Simulation summary

DFT-r2SCAN gives ZrGe2 (Cmcm) a formation enthalpy of -0.63 eV per atom.
DFT (LDA) predicts that Ga3SbS3 (Cm) has a formation enthalpy of -0.58 eV per atom.
r2SCAN50 gives Ta2SrS5O (#8) (+2% uniaxial strain along [001], other dimensions held) a calculated lowest direct band-gap energy E_dir of 4.476 eV.
r2SCAN+SOC gives Nb3Ta2Ti (#123) (+3% uniaxial strain along [110]) an average volume per atom of 18.0 A^3/atom.
DFT-r2SCAN gives In6N5P (#157) (remark: doubtful: the gap is so narrow that the bands may be crossed or inverted) a calculated Eg of 0.05 eV.
PET-OMat-S (machine-learned potential) gives CsLi2P (Pmmn) an average volume per atom of 25.4 A^3/atom.
DFT-PBEsol gives CdAgI3 (#12) an electron effective mass m* of 0.20 m_0.
SOGGA predicts that YLaRbKTe4 (#10) (+0.8% biaxial strain in the (001) plane) (remark: without LO-TO splitting) has a highest optical phonon frequency at Γ of 163 cm^-1.
DFT-PBEsol gives AlCoIrTi (#216) (at 12 GPa) a net spin moment of 0.25 μ_B/atom.
PET-OMat-S+D3(BJ) (machine-learned potential) predicts that Re2CaO8 (#164) (remark: without LO-TO splitting) has a highest optical phonon frequency at Γ of 1006 cm^-1.
BLYP gives CaInGe (P3m1) (on the lattice of BaInGe) an electronic DOS in a window of about ±0.2 eV centered on the Fermi energy of 0.551 states/eV per atom and a mean magnitude of the group velocity on the Fermi surface of 4.798 10⁵ m/s.
DFT-PBEsol predicts that ordered Si0.25Ge0.75N (#6) has a bulk modulus B0 of 88 GPa.